Simulation summary

Task: estimate the RPBE result for Mo solute atom in the [001]-tilt Σ5 (210) symmetric grain boundary of bcc W (one solute atom per 0.90 nm²) (remark: the same calculation in r2SCAN missed its lab check).
Answer: lowest segregation energy, referenced to a substitutional site in bulk W (negative values favour segregation) -0.20 eV